Calculated properties

- monoclinic NaLi<sub>2</sub>N<sub>9</sub> (No. 12): PET-OMAD-S (machine-learned potential) formation energy from the elements -0.23 eV atom⁻¹
- orthorhombic Zr<sub>2</sub>ZnN (No. 63): optB88-vdW (remark: doubtful: it includes the strain energy of another functional's geometry) formation energy from the elements -1.15 eV atom⁻¹
- Au6LiAg (Cmmm): r2SCAN+D3(BJ)-ATM formation energy from the elements -0.21 eV atom⁻¹
- triclinic Ru<sub>2</sub>O<sub>2</sub>IBr<sub>3</sub> (No. 1): HSE (remark: doubtful: it includes the strain energy of another functional's geometry) formation energy from the elements -0.57 eV atom⁻¹
- monoclinic Ti<sub>4</sub>BO (No. 10): r²SCAN formation energy from the elements -1.17 eV atom⁻¹
- monoclinic Cu<sub>2</sub>HgSiS<sub>4</sub> (No. 7): r²SCAN formation energy from the elements -0.50 eV atom⁻¹
- hexagonal Li<sub>6</sub>AsP (No. 187): PET-OMAD-S (machine-learned potential) formation energy from the elements -0.71 eV atom⁻¹
- monoclinic LaAuAl (No. 12): MACE-MPA-0 (machine-learned potential) formation energy from the elements -0.65 eV atom⁻¹
- tetragonal CdHg<sub>2</sub>Zn<sub>2</sub>Se<sub>5</sub> (No. 119): LDA (remark: doubtful: it includes the strain energy of another functional's geometry) formation energy from the elements -0.40 eV atom⁻¹
- Ge4S3Se3Te2 (P3m1): r2SCAN+rVV10 formation energy from the elements -0.13 eV atom⁻¹
- rhombohedral InGa<sub>4</sub>As<sub>3</sub>Sb<sub>2</sub> (No. 160): HSE formation energy from the elements -0.32 eV atom⁻¹
- ScRhNiHg (F-43m): RPA@r2SCAN formation energy from the elements -0.43 eV atom⁻¹